Simulation summary

When the complex formed by aluminum at the zinc position and the oxygen self-interstitial (Al_Zn–O_i) in monoclinic IGZO (InGaZnO4) (P2/m) (Ga and Zn ordered in rows, charge -1, on the O site with 2 Ga at 1.89 to 1.90 Å and 2 Zn at 1.99 to 2.34 Å, atom: Zn with 6 O at 2.00 to 2.23 Å, 2.0 Å from the defect) is calculated with PBEsol ΔSCF on r2SCAN geometries (remark: such values missed their lab check, which had only other elements), the E_B(Zn 2p) − E_B(Zn 2p, perfect crystal) is -0.66 eV.